DFT results

r²SCAN+rVV10 run on BiSbTe3 (space group P2/m, monoclinic), Li replacing Sb (Li_Sb), ordered alloy finished: lithium Bader net charge at a total defect charge of -2 = 0.89 e
r2SCAN meta-GGA run on rhombohedral barium titanate, Li replacing Ba (Li_Ba) finished: lithium Bader net charge at a total defect charge of +3 = 0.93 e, lithium Bader net charge at a total defect charge of +2 = 0.92 e, lithium Bader net charge at a total defect charge of -1 = 0.92 e